Calculated properties

When In₂Ga₃AsBi₄ (space group R3m, rhombohedral) is calculated with r²SCAN, the lowest optical phonon at the zone centre (negative if imaginary) is 22.15 cm⁻¹.

When Li₂B₂STe₂Se (space group C2, monoclinic) is calculated with r²SCAN, the lowest optical phonon at the zone centre (negative if imaginary) is 87.34 cm⁻¹, the mean electronic relative permittivity is 6.539 and the long-wavelength refractive index (mean over directions) is 2.557.

We ran HSE06 on KCsO₂Cl (space group Cm, monoclinic) (on the lattice of CsRbO2Cl) and found that its lowest optical phonon at the zone centre (negative if imaginary) is 54.96 cm⁻¹.

When SnInLaSr (space group F4̄3m, cubic) is calculated with PBEsol, the lowest optical phonon at the zone centre (negative if imaginary) is 98.19 cm⁻¹.

We ran rev-vdW-DF2 on InBiTe2 (space group R-3m) and found that its lowest optical phonon at the zone centre (negative if imaginary) is 52.57 cm⁻¹.

We ran Stillinger-Weber (force field) on Zn₂HgTe₃ (space group P3m1, trigonal) and found that its lowest optical phonon at the zone centre (negative if imaginary) is 37.43 cm⁻¹.

When GaAlAsSb (space group R3m) is calculated with PBEsol, the lowest optical phonon at the zone centre (negative if imaginary) is 50.17 cm⁻¹.

We ran SevenNet-l3i5 (machine-learned potential) on SiPtO₄ (space group I4₁md, tetragonal) and found that its lowest optical phonon at the zone centre (negative if imaginary) is 89.01 cm⁻¹.